Computed values

At the PBEsol level, BeRbAs in No. 187 (remark: doubtful) shows a static dielectric constant of 10.1.
At the r2SCAN+D3(BJ)-ATM level, NaGeCl₃ in No. 161 shows a static dielectric constant of 5.2.
According to PBEsol, MgZnSSe in P-4m2 (+3% biaxial strain in the (001) plane) has a static dielectric constant of 8.7.
At the PBEsol level, MoWSrBaO₈ in No. 82 shows a static dielectric constant of 9.9.
According to PBEsol, orthorhombic bismuth metasilicate in No. 36 (-0.5% biaxial strain in the (100) plane) has a static dielectric constant of 31.1. In experiments on unstrained Bi2SiO5 (orthorhombic, Cmc21), the static permittivity is 30.
At the PBEsol level, AlScBi₂O₆ in No. 148 shows a static dielectric constant of 64.9.
At the r2SCAN level, Mg₄AsPN₆ in No. 8 shows a static dielectric constant of 8.8.
According to r2SCAN, Ag2ZnI4 in I-4 has a static dielectric constant of 6.6.
According to r2SCAN+D4, HgBa₂O₂Br₂ in No. 12 (+2.4% uniaxial strain along [001], other dimensions held) has a static dielectric constant of 10.1.
At the r2SCAN level, lithium orthothiophosphate (Li₃PS₄) in No. 121 shows a static dielectric constant of 6.6.
According to PBEsol, GaInNa₂S₄ in No. 82 has a static dielectric constant of 8.3.
At the PBEsol level, Al₂Ga₂InAs₅ in No. 44 (remark: doubtful) shows a static dielectric constant of 14.6.
According to r2SCAN, AgGaGeSe4 in I-4 has a static dielectric constant of 10.2.
At the PBEsol level, Al₂Ba₂O₅ in No. 12 shows a static dielectric constant of 18.7.
According to PBEsol, TiAg₂BeS₄ in No. 121 (remark: doubtful) has a static dielectric constant of 12.5.
At the PBEsol level, Al₅P₃Se₃ in No. 25 (remark: doubtful) shows a static dielectric constant of 10.0.